formula & case & method & remark & result \\
\hline
SiH adsorbed on Si-terminated ZrSi2(021) (axes c < a < b) & - & rev-vdW-DF2 & - & minimum Si-Si bond length between adsorbate and surface 2.25 Å; shortest adsorbate-to-substrate Si–Zr bond distance 2.91 Å; Si-H bond length of the adsorbed species 1.49 Å \\
SiH3SiH on Si-terminated tetragonal MoSi2(112) & - & rev-vdW-DF2 & - & minimum Si-Si bond length between adsorbate and surface 2.28 Å; shortest adsorbate-to-substrate Si–Mo bond distance 2.63 Å; largest Si-H bond length inside the adsorbate 1.50 Å; intra-adsorbate Si–Si bond length 2.34 Å \\
SiHBr2 adsorbed on Si-terminated tetragonal WSi2(112) & - & rev-vdW-DF2 & some starts fell apart, so it may be short-lived & minimum Si-Si bond length between adsorbate and surface 2.34 Å; Br-Si bond length of the adsorbed species 2.25 Å; Si-H bond length of the adsorbed species 1.49 Å \\
SiH2 on the bare (010) surface of orthorhombic NiSi (Pnma, b the shortest lattice parameter) & coverage 0.89 × 10¹⁴ cm⁻², molecular state & r2SCAN+rVV10 & the thin slab distorts; the surface is metastable, as it has a lower form; at best metastable, as a reacted form is lower in r2SCAN+rVV10; a bond of the surface opens & minimum Si_ads–Si_surf bond length 2.39 Å; shortest Si(adsorbate)-Ni(surface) bond length 2.27 Å; shortest H(adsorbate)-Ni(surface) bond length 1.63 Å; largest-magnitude change in Si-H bond length on adsorption (signed) 0.139 Å \\